Computed values

HSE06 ΔSCF on r2SCAN geometries run on IGZO (No. 10), (W_In + V_Zn) complex, Ga and Zn ordered in rows, charge +1, on the In site with 6 O at 2.17 to 2.23 Å, atom: O with 2 Ga at 1.83 to 1.84 Å and 1 Zn at 2.15 Å, 2.1 Å from the defect (remark: such values missed their lab check) finished: O 1s core-level shift relative to the same site in the perfect crystal = -0.72 eV, O 1s BE shift referenced to the mean over O sites in the pristine host = -0.45 eV